DFT results

Crystal	Space group	Theory	Remark	Result
Pt3SiSr3	C2/m, monoclinic	r²SCAN	-	shear modulus G 25 GPa; Young's modulus (Y) 64 GPa
As2CrTi	P-3m1, trigonal	r²SCAN	-	calculated bandgap energy 0.00 eV
Fe3Si5Tb2	P4/mnc, tetragonal	r²SCAN	4f levels left out	calculated bandgap energy 0.00 eV
CuTe2Y	P2/m, monoclinic	phonons at Γ and the response to a field (r²SCAN+rVV10)	-	ε_s (AMSET input) 17.7; effective polar-optical-phonon (POP) energy 20 meV
Ni2Pd	Immm, orthorhombic	r²SCAN	-	density ρ 10.20 g/cm^3; decomposition energy (negative if stable) 57 meV per atom; cohesive energy per atom 4.40 eV per atom; density of states at the Fermi energy 1.31 per eV per atom
double perovskite O6Sr2TaY (11-3) surface	-	r²SCAN	-	surface energy 1.28 J m-2
BaHfS3	P63/mmc, hexagonal	r²SCAN+rVV10	-	volume 25.0 A^3/atom
LiGaSe2	I-42d	r²SCAN+rVV10	-	shear modulus G 19 GPa; Young's modulus (Y) 50 GPa